DFT results

Formula, Space group, Method, Result
PtPd₂Hf₃, "P2₁/m, no. 11", r2SCAN meta-GGA, electronic density of states N(EF) with SO coupling 0.60 per eV per atom
IrCo₂Ti₃, "P4/mmm, no. 123", r2SCAN meta-GGA, electronic density of states N(EF) with SO coupling 0.65 per eV per atom; spin-orbit-corrected cohesive energy E_coh 5.53 eV atom⁻¹